monoclinic Cu2InCrS4 (copper indium chromium sulfide) (Cm) by DFT (r2SCAN) → ρ_calc 4.89 g/cm3, E_hull (compound itself excluded from the hull) 59 meV per atom, cohesive energy per atom 3.84 eV atom⁻¹
orthorhombic ScTaO3F2 (Pba2) by DFT (r2SCAN) → ρ_calc 5.67 g/cm3, E_hull (compound itself excluded from the hull) 33 meV per atom, cohesive energy per atom 6.79 eV atom⁻¹
orthorhombic Na3O(NO2) (Cmm2) by DFT (r2SCAN) → ρ_calc 2.35 g/cm3, E_hull (compound itself excluded from the hull) 49 meV per atom, cohesive energy per atom 3.45 eV atom⁻¹; vs experimental value: Na3O(NO2) (anti-perovskite type, Pm-3m): density 2.2 g/cm³ (measured density)
cubic Lu2GeTe4 (Fd-3m) by r²SCAN+rVV10 → ρ_calc 6.50 g/cm3, E_hull (compound itself excluded from the hull) 101 meV per atom, cohesive energy per atom 4.35 eV atom⁻¹